zirconium monosilicide (#63), 0.2 at.% excess Zr
functional: r2SCAN + dilute-defect thermodynamics
remark: this method missed its lab check on diffusion in compounds
effective activation energy at 300 °C of diffusion by the Si vacancy, formation plus migration (along a): 4.25 eV
effective activation energy at 300 °C of diffusion by the Zr antisite-vacancy pair, formation plus migration (along a): 4.03 eV
effective activation energy at 300 °C of diffusion by the divacancy, formation plus migration (along a): 5.95 eV
effective activation energy at 300 °C of diffusion by the Si interstitial, formation plus migration (along a): 8.14 eV

free-standing (110) slab of monoclinic (P21/c) Hf$_{0.5}$Zr$_{0.5}$O$_{2}$ with 8 cation layers, Hf and Zr in alternate planes, with 2 × (O replaced by 2 F) on each face per 38 Å² cell
functional: r2SCAN+rVV10
remark: not checked against measurements; the k-mesh can miss a band edge
electron affinity (from the bulk band edge, face with the higher vacuum level): 5.45 eV
electron affinity (from the bulk band edge, face with the lower vacuum level): 5.38 eV

vdW bilayer with a MoSe$_{2}$ lower layer and a MoSSe upper layer (inner Se, central Mo, outer S) stacked AbA CaC, sites lettered from the bottom, anions in capitals, strained to a common lattice
functional: optB86b-vdW
remark: not checked against measurements
valence band maximum relative to the vacuum above: -6.004 eV
conduction band minimum relative to the vacuum above: -4.777 eV

dinickel silicide (#62), oxygen diffusing interstitially, in the slowest direction, along [001]
functional: RPBE + harmonic transition-state theory on rescaled r2SCAN geometries and vibrations
remark: not checked against measurements
log10 of the diffusivity in m²/s (100 °C): -21.2
log10 of the diffusivity in m²/s (400 °C): -14.8
log10 of the diffusivity in m²/s (800 °C): -11.8
activation energy of diffusion (Arrhenius slope at 400 °C): 1.07 eV
log10 of the diffusion prefactor D0 in m²/s (400 °C): -6.7

hydroxylated rutile SnO2(110), with 4.7 terminal OH and 4.7 bridging OH per nm², after adsorbing 6.2 HCl per nm², 1.29 nm² cell
functional: HSE06//r2SCAN+rVV10
remark: sensitive to the slab's thickness
shift of the vacuum level from the unmodified surface (against the potential deep in the slab): 1.19 eV

reaction Ru(C6H6)(chd)* → Ru(C6H6)* + chd* on Ru(0001) precovered with 10.1 H per nm², 1.59 nm² cell, chd: 1,3-cyclohexadiene
functional: harmonic transition-state theory on optB88-vdW//rev-vdW-DF2
remark: the same calculation in rev-vdW-DF2 missed its lab check on clean surfaces' barriers; the search may have missed a lower arrangement of the layer; only an estimate, as no saddle converged; may be too fast, as any rise to the separated fragments isn't counted
log10 of the forward rate constant in s⁻¹ (200 °C): -39.7
log10 of the forward rate constant in s⁻¹ (300 °C): -30.3
log10 of the forward rate constant in s⁻¹ (400 °C): -23.7
log10 of the reaction probability per collision from the gas (300 °C, if the layer doesn't block it): -36.1

InGaZnO$_{4}$ (amorphous, 6.9 surface OH per nm²), Zr atom (bonded to 3 N and 5 C, and to O of the surface) of intact adsorbed ZrCp(NMe2)3, coverage 0.86 per nm²
functional: PBEsol ΔSCF on r2SCAN+rVV10 geometries
remark: its lab check passed, but had no case like this; one small patch, and a learned potential made the glass; the surface is metastable, as it has a lower form; its calibration, in a metal, may not carry over; at best metastable, as a reacted form is lower; less sure for a transition metal in a compound
core-level Zr 3d5/2 binding energy (from the vacuum level of the adsorbate-free surface, calibrated to one measured line): 186.15 eV

monoclinic HfO2 (P21/c), P on Hf's site, net spin 0 μB at charge +1 and 1 μB at charge 0, in a metastable form at charge 0
functional: HSE06
remark: one charge is never the lowest (negative U); such values missed their lab check
relaxation energy (charge +1, from the geometry of charge 0): 1.29 eV
Huang Rhys factor (charge +1, from the geometry of charge 0): 41
effective phonon energy (charge +1, along the +1/0 configuration coordinate): 27 meV
effective phonon energy (charge 0, along the +1/0 configuration coordinate): 25 meV